- Ta5Mo2 in R-3m, Zr substituting for Ta (next to 4 Mo and 10 Ta), 5% Zr: r²SCAN DOS within ~0.4 eV of EF 0.912 states/eV per atom
- IrO2 (iridium dioxide) in P4_2/mnm, tetragonal, Pb replacing Ir (Pb_Ir), 1 of 8 replaced: SCAN DOS within ~0.4 eV of EF 0.457 states/eV per atom
- CGeY3 in Cmcm, orthorhombic: MS-PBEl DOS within ~0.4 eV of EF 0.702 states/eV per atom
- Al2C2Ti3W in P3m1, trigonal, neutral W antisite on the Al site (W_Al) (next to 6 Al and 6 Ti), 32-atom supercell: AM05 DOS within ~0.4 eV of EF 0.497 states/eV per atom